Simulation summary

| Crystal | System | Method | Remark | log10(R_Cu(111)/R_SiO2) for uptake at 250 °C |
|---|---|---|---|---|
| bare Cu(111) versus amorphous SiO2 with 4.1 OH per nm² | initial uptake of MoCl5 after the inhibitor bis(dimethylamino)dimethylsilane (100 Pa; a full layer wherever it stays), precursor at 10 Pa | transition-state theory on optB88-vdW//r²SCAN+rVV10 (no better than guessing on published processes) | r2SCAN+rVV10 missed its lab check on sticking probabilities; first steps on ideal surfaces, not a film's selectivity; one patch of a glass that a learned potential made; the slab has a lower form; this approach missed its lab check on selectivity | 6.6 |